Calculated properties

Compound, Symmetry, System, Functional, Result
InGaSb2, P3m1, -, SevenNet-l3i5 (machine-learned potential), bulk modulus 34 GPa
rhombohedral MgO6SiSnZn, "R3, #146", lattice fixed to that of MgZnGeSiO6, PBE0@PBE, computed smallest direct gap 5.713 eV
Ruddlesden–Popper La2Na2O10Ti3, -, -, PBEsol, energy of formation -3.09 eV per atom
rhombohedral Fe2Ni5, "R-3m, #166", -, MACE-MPA-0 (machine-learned potential), shear modulus (Hill average) 77.77 GPa; Young's modulus (Hill average) 205.2 GPa; elastic constant C11 312.5 GPa; elastic constant C12 130.1 GPa; elastic constant C13 109.1 GPa; elastic constant C33 384.3 GPa